Simulation summary

[r²SCAN] orthorhombic Ge6 Ti2 V1 in C222: cell volume per atom = 15.3 Å3/atom
[MEAM (force field)] orthorhombic Co1 Fe3 Ni8 in Fmmm: cell volume per atom = 11.2 Å3/atom
[SevenNet-l3i5 (machine-learned potential)] orthorhombic Ge1 Sc4 Sn1 Te8 in C222: cell volume per atom = 30.6 Å3/atom
[GGA-PBEsol] tetragonal Al2 As3 In2 P1 in P-4m2: cell volume per atom = 24.8 Å3/atom